Calculated properties

G0W0@r²SCAN, before the exciton predicts that triclinic C13Fe4O12S4 (P-1) has a computed fundamental gap from G0W0 without electron–hole interaction of 4.22 eV.

G0W0@r²SCAN, before the exciton gives Zn2Ta2NF11 (Cmmm) a computed fundamental gap from G0W0 without electron–hole interaction of 6.73 eV.

G0W0@r²SCAN, before the exciton predicts that S6O17 (P1) has a computed fundamental gap from G0W0 without electron–hole interaction of 6.44 eV.

G0W0@r²SCAN, before the exciton gives Sr2Si3O8 (P21/c) a computed fundamental gap from G0W0 without electron–hole interaction of 7.76 eV.

G0W0@r²SCAN, before the exciton predicts that Cd2Zn2(SH)S3Br (P21/m) has a computed fundamental gap from G0W0 without electron–hole interaction of 3.34 eV.

G0W0@r²SCAN, before the exciton predicts that hexagonal CaLi2OS (P63/mmc) has a computed fundamental gap from G0W0 without electron–hole interaction of 5.95 eV.

G0W0@r²SCAN, before the exciton predicts that tetragonal Mg3N4W (I-42m) has a computed fundamental gap from G0W0 without electron–hole interaction of 4.66 eV.

G0W0@r²SCAN, before the exciton predicts that triclinic AlO18Si7V (P1) has a computed fundamental gap from G0W0 without electron–hole interaction of 6.75 eV.

G0W0@r²SCAN, before the exciton gives rhombohedral O3Sn2 (R-3) a computed fundamental gap from G0W0 without electron–hole interaction of 4.01 eV.

G0W0@r²SCAN, before the exciton gives trigonal Br6H4Mg3Si4 (P-3m1) a computed fundamental gap from G0W0 without electron–hole interaction of 3.60 eV.

G0W0@r²SCAN, before the exciton gives monoclinic La4O9Y2 (C2/m) a computed fundamental gap from G0W0 without electron–hole interaction of 5.70 eV.